Calculated properties

tetragonal AgCrY₂C (space group P4/mmm) by rev-vdW-DF2 → DOS within ~0.4 eV of EF 0.599 states/eV per atom, electron spin polarization in an energy window around EF -16.86 %, maximum local spin moment 2.401 μB
LaCr6S8 (space group R-3), neutral B interstitial, 30-atom cell by DFT (r2SCAN) → DOS within ~0.4 eV of EF 0.457 states/eV per atom
tetragonal Sc₂Ba₃O₇ (space group I4/mmm), neutral vacant barium site (12-fold site), supercell size: 24 atoms by SCAN+rVV10 → DOS within ~0.4 eV of EF 1.143 states/eV per atom
monoclinic Si₈CGe₇ (space group Cm), neutral hydrogen interstitial, supercell size: 32 atoms by DFT (r2SCAN) → DOS within ~0.4 eV of EF 0.093 states/eV per atom
tetragonal CoIr₉Ti₂ (space group P4/mmm) by DFT (r2SCAN) (remark: not the ground state) → DOS within ~0.4 eV of EF 0.749 states/eV per atom, electron spin polarization in an energy window around EF 2.24 %, maximum local spin moment 2.025 μB
trigonal Al₃NiRhIrZr₃ (space group P3), neutral vacant aluminum site, supercell size: 27 atoms by DFT (r2SCAN) → DOS within ~0.4 eV of EF 0.542 states/eV per atom
trigonal V₃Nb₂HfN₆ (space group P3m1), substitutional antimony on the niobium site (site 2 of 2), 1 of 8 replaced by mBEEF → DOS within ~0.4 eV of EF 0.385 states/eV per atom
tetragonal Ru₃WTa₄ (space group I4/mmm), neutral vacant tungsten site, supercell size: 32 atoms by DFT (LDA) → DOS within ~0.4 eV of EF 0.827 states/eV per atom
rhombohedral CuAgBa₂ (space group R3m), neutral vacant silver site, supercell size: 28 atoms by HSE12 → DOS within ~0.4 eV of EF 0.628 states/eV per atom
cubic GaMn₄Ta (space group F-43m), neutral gallium on the manganese site, supercell size: 24 atoms by DFT (LDA) → DOS within ~0.4 eV of EF 1.222 states/eV per atom, electron spin polarization in an energy window around EF 13.88 %, total spin moment per cell 5.735 μB, maximum local spin moment 0.551 μB
tetragonal AlCu₂Ti (space group P4mm), neutral vacant copper site (next to 1 Al, 4 Cu and 4 Ti), supercell size: 48 atoms by DFT (r2SCAN) → DOS within ~0.4 eV of EF 0.447 states/eV per atom
β-AlNi by WC → DOS within ~0.4 eV of EF 0.446 states/eV per atom